1. BaSrHf2O6 (space group P4/mmm): GGA-PBE highest Γ-point phonon frequency of the simulation cell 781.0 cm⁻¹
2. tetragonal Ca₃Zn₃B₂N₆ (space group #107): MACE-MPA-0 (machine-learned potential) highest Γ-point phonon frequency of the simulation cell 1709 cm⁻¹
3. CdHgTe2 (space group P-4m2): BLYP highest Γ-point phonon frequency of the simulation cell 121.1 cm⁻¹, energy of mixing ΔE_mix (reference states: CdTe and HgTe, both in space group F4̄3m) 3.802 meV atom⁻¹
4. antiperovskite Ca₃PbO (space group #221): GGA-PBEsol highest Γ-point phonon frequency of the simulation cell 286.4 cm⁻¹
5. tetragonal AlGaP₂ (space group #115): r²SCAN highest Γ-point phonon frequency of the simulation cell 438.1 cm⁻¹, energy of mixing ΔE_mix (reference states: AlP and GaP, both in space group F4̄3m) 3.513 meV atom⁻¹
6. rhombohedral InAlO₃ (space group #155): PBEsol+D3(BJ) highest Γ-point phonon frequency of the simulation cell 680.7 cm⁻¹
7. rhombohedral KCu₃O₂ (space group #166): GGA-PBEsol highest Γ-point phonon frequency of the simulation cell 661.9 cm⁻¹
8. Si4SnGe3 (space group P-43m): PET-OMat-S (machine-learned potential) highest Γ-point phonon frequency of the simulation cell 381.2 cm⁻¹, energy of mixing ΔE_mix (reference states: SiSn and SiGe, both in space group F4̄3m) 26.26 meV atom⁻¹
9. zinc-blende InAs (space group #216): PET-MAD-S 1.6 (machine-learned potential) highest Γ-point phonon frequency of the simulation cell 207.3 cm⁻¹
10. tetragonal AlIn₂GaAs₄ (space group #111): GGA-PBEsol highest Γ-point phonon frequency of the simulation cell 335.3 cm⁻¹, energy of mixing ΔE_mix (reference states: In₃GaAs₄ and Al₃GaAs₄, both in space group P4̄3m) 7.309 meV atom⁻¹
11. monoclinic Hf₂ZrTiNb₂N₆ (space group #5): PET-OMAD-S (machine-learned potential) highest Γ-point phonon frequency of the simulation cell 606.3 cm⁻¹, energy of mixing ΔE_mix (reference states: HfTiNbN₃ and HfZrNbN₃, both in space group Imm2) 3.635 meV atom⁻¹
12. SiSeS, 2D sheet: PET-OMAD-S (machine-learned potential) highest Γ-point phonon frequency of the simulation cell 567.0 cm⁻¹, mixing energy relative to isostructural SiS₂ and SiSe₂ sheets 3.776 meV atom⁻¹
13. La2Pd4AsP3 (space group Amm2): SevenNet-0 (machine-learned potential) highest Γ-point phonon frequency of the simulation cell 307.6 cm⁻¹, energy of mixing ΔE_mix (reference states: LaPd₂As₂ and LaPd₂P₂, both in space group I4/mmm) -6.004 meV atom⁻¹
14. ScBiO2Se (space group Cmcm): MACE-MPA-0 (machine-learned potential) highest Γ-point phonon frequency of the simulation cell 582.3 cm⁻¹
15. tetragonal MoO₃ (space group #129): GGA-PBEsol highest Γ-point phonon frequency of the simulation cell 986.7 cm⁻¹
16. tetragonal In₂AsN (space group #115): SevenNet-l3i5 (machine-learned potential) highest Γ-point phonon frequency of the simulation cell 403.2 cm⁻¹, energy of mixing ΔE_mix (reference states: InAs and InN, both in space group F4̄3m) 166.6 meV atom⁻¹